DFT results

- CsH3Zn2S2O10 (space group C2/m): PBEsol mh* (harmonic average over directions) 2.150 m_0, G_VRH 17.36 GPa, Hill Young's modulus EH 42.56 GPa, Poisson's ratio νH in the Hill approximation 0.226, polycrystalline longitudinal sound velocity 3.705 km s⁻¹
- Cu2MoTe4 (space group I-42m): rev-vdW-DF2 (remark: doubtful: the gap is so narrow that the bands may be inverted) mh* (harmonic average over directions) 0.374 m_0
- Mg3MnO4 (space group Cmmm): HSE06 (remark: doubtful) mh* (harmonic average over directions) 2.358 m_0
- PdTe2Br6 (space group P-1): SCAN+rVV10 mh* (harmonic average over directions) 1.626 m_0
- SnO (space group Cmce), at 2 GPa: GLLB-SC mh* (harmonic average over directions) 0.879 m_0
- KRb3Li4Te4 (space group I4mm), -0.5% (001) biaxial strain: GLLB-SC (remark: doubtful) mh* (harmonic average over directions) 0.931 m_0
- MgZnPbCrO6 (space group R3): r2SCAN+rVV10 mh* (harmonic average over directions) 1.229 m_0
- Rb2TiClBr5 (space group I4mm): PBEsol (remark: doubtful) mh* (harmonic average over directions) 1.035 m_0
- N (space group P63/mmc), -2% (0001) biaxial strain: LDA mh* (harmonic average over directions) 2.486 m_0, strain energy 0.893 meV atom⁻¹, mean in-plane stress (negative in compression) -0.172 GPa
- Pb3Be3S2Se4 (space group Cm): TASK mh* (harmonic average over directions) 0.721 m_0
- K3Li2Nb5O15 (space group P4/mbm), -1.5% biaxial strain in the (110) plane: PBEsol mh* (harmonic average over directions) 1.991 m_0, strain energy 6.967 meV atom⁻¹, mean in-plane stress (negative in compression) -5.985 GPa
- Sr2CdSeO6 (space group Fm-3m): SCAN mh* (harmonic average over directions) 1.273 m_0